{"formula": "Na₃ThI₇ (sodium thorium iodide)", "sg": "Cm, monoclinic", "xc": "r2SCAN+rVV10", "enthalpy of formation [eV/atom]": -1.37}
{"formula": "Pd₇ZnP₂ (palladium zinc phosphide)", "sg": "I4/mmm, tetragonal", "xc": "r2SCAN meta-GGA", "enthalpy of formation [eV/atom]": -0.50}
{"formula": "EuRu₂GeAs", "sg": "I4mm, tetragonal", "xc": "r2SCAN meta-GGA", "enthalpy of formation [eV/atom]": -0.72}
{"formula": "FrAtCl₄", "sg": "C2/c, monoclinic", "xc": "r2SCAN+rVV10", "enthalpy of formation [eV/atom]": -1.18}
{"formula": "Y2Au3Ge", "sg": "Pmm2", "xc": "r2SCAN meta-GGA", "enthalpy of formation [eV/atom]": -0.86}
{"formula": "Cs₂TcCl₄F₂", "sg": "C2/m, monoclinic", "xc": "r2SCAN+rVV10", "enthalpy of formation [eV/atom]": -2.12}
{"formula": "PrHBrCl", "sg": "R3m, rhombohedral", "xc": "r2SCAN+rVV10", "enthalpy of formation [eV/atom]": -1.93}
{"formula": "Cr-Cu-Al compound CrCuAl₂", "sg": "P4/mmm, tetragonal", "xc": "r2SCAN meta-GGA", "enthalpy of formation [eV/atom]": -0.19}
{"formula": "Sr-Pd-Pt compound Sr₆Pd₂Pt", "sg": "Pnnm, orthorhombic", "xc": "r2SCAN meta-GGA", "enthalpy of formation [eV/atom]": -0.51}
{"formula": "Cs2NpI4Cl2", "sg": "C2/m", "xc": "r2SCAN+rVV10", "enthalpy of formation [eV/atom]": -1.79}
{"formula": "Sr-Ag-In-Sn compound SrAgIn₂Sn", "sg": "I4mm, tetragonal", "xc": "r2SCAN meta-GGA", "enthalpy of formation [eV/atom]": -0.43}
{"formula": "V₄ZnAlN₂ (vanadium zinc aluminum nitride)", "sg": "P6̄m2, hexagonal", "xc": "r2SCAN meta-GGA", "enthalpy of formation [eV/atom]": -0.83}
{"formula": "Mg3Pt5", "sg": "Pbam", "xc": "r2SCAN meta-GGA", "enthalpy of formation [eV/atom]": -0.75}
{"formula": "Zn₄(C₂O₄)(PO₄)₂·2H₂O", "sg": "P2₁/c, monoclinic", "xc": "r2SCAN+rVV10", "enthalpy of formation [eV/atom]": -1.71}
{"formula": "NiI₂F₂", "sg": "Cmmm, orthorhombic", "xc": "r2SCAN+U+rVV10", "enthalpy of formation [eV/atom]": -0.89}
{"formula": "La₃SnTe₂ (lanthanum tin telluride)", "sg": "C2/c, monoclinic", "xc": "r2SCAN+rVV10", "enthalpy of formation [eV/atom]": -1.60}